DFT results

With LAK on r²SCAN geometries, we obtain for an H atom (of a hydroxyl; nearest O at 0.988 and 1.87 Å; its O has Zn at 1.99 Å (which has 4 O), Zn at 2.07 Å (4 O), Zn at 2.08 Å (5 O)) at interstitial H (charge -1; as a hydroxyl; nearest metals Zn at 2.3 Å, Zn at 2.6 Å, Zn at 2.6 Å, In at 2.7 Å and Zn at 2.9 Å) in a-InGaZnO4 model prepared by cooling at 3 K/ps (remark: such values missed their lab check, which had only other elements; a learned potential made the glass; metals trap two of the electrons, and in HSE06 such forms are almost never as stable as charge +1; includes a lasting rearrangement of the glass) a NQCC C_Q for ²H of 0.226 MHz and an asymmetry parameter η of the electric field gradient tensor of 0.07.